With DFT-PBEsol, we obtain for a B substitutional on P (BP) in IrBaP in P2_13, No. 198 (substituted fraction x = 1/8) a density of states N(E) averaged over approximately EF ± 0.4 eV of 0.441 states/eV per atom.
Calculations on a Br substitutional on Te (BrTe) (site 1 of 3) in a sheet of Pt4S2Se3Te3 (substituted fraction x = 1/6) with HSE06+D3(BJ) (remark: doubtful) yield a WF of 4.18 eV.
With SOGGA, we obtain for an As substitutional on Se (AsSe) (5-fold site) in Ba2Se3 in I4_1md, No. 109 (substituted fraction x = 1/18) a total magnetic moment per cell of 1 μ_B and a largest local magnetic moment (spin contribution) of 0.250 μ_B.
With HLE17, we obtain for Al8P5Bi3 in Pm, No. 6 an electron effective mass m* of 0.15 m_e.
With v2-sregTM, we obtain for a (110) surface slab of InZnHf2 (~8 Å thick, outermost In replaced by Mg) a WF of 4.01 eV.
Calculations on a (100) slab of PdKH in Cmcm, No. 63 (slab thickness = 5.4 Å) with DFT-HSE06 yield an ionization potential of 3.45 eV.
With DFT-PBEsol, we obtain for a Ba substitutional on La (BaLa) in Bi2AuLa in P4/nmm, No. 129 (substituted fraction x = 1/8) a density of states N(E) averaged over approximately EF ± 0.4 eV of 0.462 states/eV per atom.
With DFT-r2SCAN, we obtain for Pt2Ta5Ti in P-4m2, No. 115 a density of states N(E) averaged over approximately EF ± 0.4 eV of 0.778 states/eV per atom.
Calculations on a neutral C vacancy (VC) (next to 3 Nb and 3 Ti) in Nb2WTi2C5 in R3m, No. 160 (40 atoms per supercell) with DFT-PBEsol yield a density of states N(E) averaged over approximately EF ± 0.4 eV of 0.316 states/eV per atom.
Calculations on CdRb2CsF5 in Immm, No. 71 with DFT-PBEsol yield a ΔEf of -2.55 eV per atom.
With DFT-PBEsol, we obtain for double perovskite CrCa2SbO6 a Debye temperature from elastic constants of 622.4 K.
With r2SCAN+D3(BJ), we obtain for Mo2Ta2SSe6I in Pm, No. 6 (closely spaced dopants) a shortest I–I distance of 3.387 Å.